Simulation summary

* monoclinic Ga2O3, vacancy-zirconium pair (VO–ZrGa), on the Ga site with 6 O neighbours at a mean 2.00 Å and the O site with 4 Ga neighbours at a mean 2.01 Å, net spin 1 μB at charge +2 and 0 μB at charge +1, in a metastable form at charge +2 and +1: HISS (remark: one charge is never the lowest (negative U); the pair isn't bound at some charges; this method missed its lab check) ε(2+/+) − Ev 3.02 eV, Ec − ε(2+/+) 2.37 eV
* SiHCl3* → SiHCl2* + Cl* on Ni/Si-terminated NiSi(111) with 1.3 iPr-amd per nm², 1.54 nm² cell, iPr-amd: N,N'-diisopropylacetamidinate: harmonic transition-state theory on RPBE//rev-vdW-DF2 (remark: a lower path, on which other bonds change too, may exist; the reactant is unbound in this method, so this means little) log10 of the rate constant of the forward reaction in s⁻¹ at 200 °C -5.2, log10 of the rate constant of the forward reaction in s⁻¹ at 300 °C -2.1, log10 of the rate constant of the forward reaction in s⁻¹ at 400 °C 0.1
* wurtzite GaN (space group P63mc), Al on Ga's site next to interstitial N, charge +2, C1 symmetry, atom: the defect's N, with 1 N and 1 Al as neighbours: r2SCAN N-N-Al angle 143 deg
* gas-phase ligand exchange Ti(CH3)2Cp2 + SiH3N(CH3)2 → Ti(N(CH3)2)(CH3)Cp2 + SiH3CH3: PBE0-D3(BJ)//ωB97X-D3(BJ) (remark: not checked against measurements) ΔH‡(298 K) relative to separated reactants on the singlet surface 154.4 kJ mol⁻¹